First-principles data

## BN (space group F-43m), C on B's site next to a vacancy of B, charge +1, spin 3/2, about Cs symmetry, nucleus: B with 4 N at 1.53 to 1.57 Å, 3.08 Å from the atom with the most spin, mean of 2 alike
DD-PBE0 on HSE06 geometries results
¹¹B Fermi contact term A_iso: -6.08 MHz
¹¹B anisotropic hyperfine constant b (A∥ = a + 2b): 1.04 MHz
Voronoi spin population of the atom: -0.005 electrons